At the mBJ level, C5H5FIN (P21/m) (remark: doubtful) shows an electron effective mass of 2.91 m_e.
At the rVV10 level, C7H5BrO2 (P21) shows an electron effective mass of 4.08 m_e.
At the PBEsol level, chalcopyrite silver gallium disulfide (I-42d) shows an electron effective mass of 0.13 m_e.
At the r2SCAN+D3(BJ) level, strontium hexafluoroplumbate(IV) (SrPbF6) (R-3) shows an electron effective mass of 0.73 m_e.
According to r²SCAN, TlGaF6 (R-3) ((0001) in-plane biaxial strain of -1.5%) has an electron effective mass of 0.56 m_e.
At the WC level, SrBa2PbTe4 (P2/m) (remark: doubtful) shows an electron effective mass of 0.25 m_e.
At the AM05 level, BaHfN2O8 (P-3m1) shows an electron effective mass of 0.68 m_e.
According to r²SCAN, ilmenite-type magnesium metagermanate (+1% uniaxial deformation along [0001], cell otherwise fixed) has an electron effective mass of 0.35 m_e.
According to PBEsol, InGa2BN4 (P-4m2) has an electron effective mass of 0.19 m_e.
According to optB88-vdW, CsLiTeBr4Cl2 (C2) (external pressure of 2 GPa) has an electron effective mass of 1.12 m_e.
According to r2SCAN+D3(BJ), C11H20P2O3 (P1) (remark: doubtful: the cell isn't fully relaxed) has an electron effective mass of 5.10 m_e.
At the PBEsol level, NaAgI6 (P-1) shows an electron effective mass of 0.79 m_e.